Within r2SCAN meta-GGA, the (103) surface of LaFe2Si2 in I4/mmm is found to have an E$_{vac}$ − E$_{F}$ of 3.65 eV.

Within r2SCAN meta-GGA, the (010) surface of LuAgGa$_{2}$ in Cmcm, no. 63 is found to have an E$_{vac}$ − E$_{F}$ of 4.34 eV.

The (310) surface of Cs$_{3}$Hg$_{4}$ in C2/m, no. 12 was studied in r2SCAN+rVV10, where its E$_{vac}$ − E$_{F}$ equals 1.96 eV.

Within r2SCAN meta-GGA, the (01$\bar{1}$) surface of Sr$_{13}$Ir$_{2}$ in P$\bar{1}$, no. 2 is found to have an E$_{vac}$ − E$_{F}$ of 2.56 eV.

The (11-23) surface of Hf3N in R-3c was studied in r2SCAN meta-GGA, where its E$_{vac}$ − E$_{F}$ equals 3.95 eV.

Within r2SCAN meta-GGA, the (10-1) surface of Y2RhZn in P21/m is found to have an E$_{vac}$ − E$_{F}$ of 3.30 eV.

The (112) surface of CeRh2As2 in P4/nmm was studied in r2SCAN meta-GGA, where its E$_{vac}$ − E$_{F}$ equals 4.00 eV.

The (110) surface of TiNi$_{6}$Ge in Fm$\bar{3}$m, no. 225 (non-spin-polarized) was studied in r2SCAN meta-GGA, where its E$_{vac}$ − E$_{F}$ equals 4.22 eV.

The (110) surface of HfPd$_{4}$Au$_{4}$ in I4/mmm, no. 139 was studied in RPBE, where its E$_{vac}$ − E$_{F}$ equals 4.66 eV.

Within r2SCAN meta-GGA, the (211) surface of L12 Ni$_{3}$Sn in Pm$\bar{3}$m, no. 221 (non-spin-polarized) is found to have an E$_{vac}$ − E$_{F}$ of 4.53 eV.

The (101) surface of Co$_{4}$Pt in I4/m, no. 87 was studied in r2SCAN+rVV10, where its E$_{vac}$ − E$_{F}$ equals 4.39 eV.

The (0001) surface of Os in P6$_{3}$/mmc, no. 194 was studied in r2SCAN+rVV10, where its E$_{vac}$ − E$_{F}$ equals 5.44 eV. As measured, it has a work function of 5.59 eV (single crystal, (0001) face).